Simulation summary

Calculations on a neutral Si vacancy in NbSiP (P4/nmm) (24-atom cell, from the pure elements) with DFT (r2SCAN) (remark: doubtful: it includes the strain energy of another functional's geometry) yield an energy of formation of 1.57 eV.
With DFT-PBE, we obtain for the (10-10) InN surface (slab thickness = 9.2 Å) (remark: doubtful: it includes the strain energy of another functional's geometry) a surface formation energy of 1.24 J m⁻².
Measurements on KCl (Fm-3m) find a longitudinal speed of sound of 3.92 km/s (298 K) and a Debye temperature of 230 K (approximate). Measurements on KCl (rock salt, Fm-3m) find a transverse speed of sound of 2.183 km/s (single crystal, 297 K, Hill average of single-crystal elastic constants, resonance). With PET-MAD-S 1.6 (machine-learned potential), we obtain for KCl (#221) an isotropic aggregate VP of 4.030 km/s, an aggregate shear-wave velocity VS of 2.252 km/s and a Debye temperature derived from elastic moduli of 249.5 K.
When GeSe2 (amorphous) is measured, the optical gap is 2.24 eV (298 K, approximate). Calculations on GeSe2 (#43) with PBE0 yield a theoretical largest spacing between adjacent energy levels near the Fermi level of 3.155 eV and a theoretical E_gap (HOMO-LUMO) of 3.155 eV.